DFT (PBEsol) predicts that the V_N[0] defect (next to 1 Ga and 3 In) in rhombohedral ordered In0.5Ga0.5N (#160) (calculated in a cell of 28 atoms) has an average outward relaxation of the first-neighbor shell around the defect of -0.084 Å and a maximum atomic displacement in the host lattice of 0.176 Å.

PW91 predicts that monoclinic YSc4AlN6 (#6) (remark: doubtful: it includes the strain energy of another functional's geometry) has an excess enthalpy over a mechanical mixture of P2/m YSc5N6 and P2/m YAl5N6 of 51.94 meV/atom.

DFT-LDA gives the (100) surface of NbAs2 (C2/m) (16.3 Å film) (remark: doubtful: it includes the strain energy of another functional's geometry) a surface energy γ of 1.76 J/m^2.

DFT (PBEsol) gives In2Al2As2PSb (Amm2) a formation energy from the elements of -0.23 eV atom⁻¹.

DFT (PBEsol) gives monoclinic ordered PbSe0.6Te0.4 (100) (#12) (12.7 Å thick film) an electron affinity of 3.92 eV.

DFT (PBE) gives the Ag_Hg defect in cubic HgMnO3 (#221) (25% Ag doping) a total spin moment per cell of 11.04 Bohr magnetons and a largest local magnetic moment (spin contribution) of 2.259 Bohr magnetons.

PET-OMat-S+D3(BJ) (machine-learned potential) gives Ge substituting for Ga (site 1 of 4) in Ga4Se3S (P3m1) (1 in 16) a substitution energy E_sub of 1.06 eV.

DFT-LDA predicts that tetragonal cupric oxide (101) (#131) (10.1 Å thick film) has an electronic DOS in a window of about ±0.2 eV centered on the Fermi energy of 0.620 states/eV per atom.